First-principles data

SnWO5 in Pm (+2.4% uniaxial strain along [100], other dimensions held) was studied in SevenNet-0 (machine-learned potential), where its strain energy per atom equals 5.937 meV per atom and its uniaxial stress (tension positive) equals 4.750 GPa.
Within DFT (LDA), In2Ga3As5 in Imm2 (-0.8% biaxial strain in the (001) plane) is found to have a strain energy per atom of 0.992 meV per atom and a mean in-plane normal stress in the tension-positive convention of -0.831 GPa.
Sc5GaN6 in P4/mmm (-2% biaxial strain in the (001) plane) was studied in MACE-MPA-0+D3(BJ) (machine-learned potential), where its strain energy per atom equals 12.46 meV per atom and its mean in-plane normal stress in the tension-positive convention equals -9.552 GPa.
Within GFN1-xTB (tight binding), 2H-SiGe (-1.2% biaxial strain parallel to (11-20)) is found to have a strain energy per atom of 3.166 meV per atom and a mean in-plane normal stress in the tension-positive convention of -1.829 GPa.